Computed values

We ran DFT-LDA on PdNiK₄Te₄ (space group C2/m) (remark: doubtful: it includes the strain energy of another functional's geometry) and found that its energy of formation is -0.72 eV/atom. When W₄NbS₅Se₅ (space group Cm) is calculated with rVV10, the energy of formation is -0.74 eV/atom. We ran rVV10 on Sc₈Si (space group I4/mmm) (remark: doubtful: it includes the strain energy of another functional's geometry) and found that its energy of formation is -0.09 eV/atom. When YScAu2Ga2 (space group P-3m1) is calculated with DFT (PBEsol), the energy of formation is -0.83 eV/atom.